Formula  System  Theory  Remark  Initial-state Zn 2p BE shift vs. pristine bulk (one atom, 2.8 Å from defect center) [eV]  Initial-state Zn 2p BE shift vs. pristine bulk (one atom, 4.0 Å from defect center) [eV]  Initial-state Zn 2p BE shift vs. pristine bulk (one atom, 4.1 Å from defect center) [eV]  Mean initial-state Zn 2p binding energy shift of 2 atoms at 4.6 Å from the defect centre, relative to the pristine crystal [eV]  Mean initial-state Zn 2p binding energy shift of 2 atoms at 4.7 Å from the defect centre, relative to the pristine crystal [eV]
zincite (zinc monoxide)  magnesium-silver pair (Mg_{Zn}–Ag_{Zn}), net charge -1 e  r2SCAN  such values missed their lab check, which had only other elements  -0.50  -0.42  -0.24  -0.26  -0.42